- CoPd3 [P4/mmm], Pt substituting for Pd (next to 12 Pd), 1 in 24: HSE12s electronic density of states near the Fermi level (within about 0.4 eV) 0.308 states/eV per atom, spin polarization around the Fermi energy -24.71 %, total spin moment per cell 25.81 Bohr magnetons, maximum atom-resolved spin moment 2.589 Bohr magnetons
- Zr4CSb2As, (11-20) film, about 7 Å thick, with P for the outermost Sb: HSE03 calculated band-gap energy 0.0 eV
- SbS2 [C2/m, #12], 2D form, 1L: r2SCAN+D4 (remark: doubtful: it includes the strain energy of another functional's geometry) formation energy from the elements -0.2 eV atom⁻¹
- anorpiment (As2S3) [P-1], Pb substituting for As (site 1 of 4), 1 in 16: DFT (LDA) (remark: doubtful: it includes the strain energy of another functional's geometry) substitution energy E_sub 0.2 eV
- purple plague (AuAl2) [Fm-3m, #225]: DFT-r2SCAN electronic density of states near the Fermi level (within about 0.4 eV) 0.273 states/eV per atom
- ZrNb3V8 [P3m1, #156], neutral vacant Nb site (Va_Nb) (next to 4 Nb and 12 V), 36-atom supercell: DFT-r2SCAN mean outward displacement of first-shell atoms from the defect site 0.050 Å, maximum host-atom displacement 0.093 Å
- PdSeS [P3m1], sheet, 5 layers: rev-vdW-DF2 (remark: doubtful) E_vac − E_F 5.2 eV
- AlIrCo4 [F-43m, #216]: TM magnetization M 1.2 μB/atom
- YInSe3 [R-3, #148], neutral In interstitial (In_i), 30-site supercell, all Δμ = 0 relative to the elemental phases: r2SCAN+D3(BJ) energy of formation 1.3 eV
- IrBi3O7 [Cmcm, #63], Se replacing Bi (Se_Bi) (4-fold site), 1 of 12 replaced: DFT-PBEsol (remark: doubtful: the cell's symmetry or starting geometry may have kept it from a lower structure) a-axis lattice constant 7.721 Å, unit cell dimension b 10.56 Å, c-axis lattice parameter 7.415 Å, average of the 4 shortest interatomic distances from the doping site 2.070 Å, change in average atomic volume -1.130 %
- ScBi3Se6(010) slab [P2_1/m, #11], 6.0 Å thick layer: HISS+SOC calculated band-gap energy 1.3 eV
- In2GeGa2Te5 [Cm, #8]: DFT (LDA) electronic density of states near the Fermi level (within about 0.4 eV) 0.363 states/eV per atom